| Crystal | Case | Functional | Formation energy [eV] |
|---|---|---|---|
| BiSb3Se2Te4 | neutral Se vacancy (next to 2 Bi and 4 Sb) in a sheet, 20-atom cell, from the pure elements | MACE-MPA-0 (machine-learned potential) | 1.4 |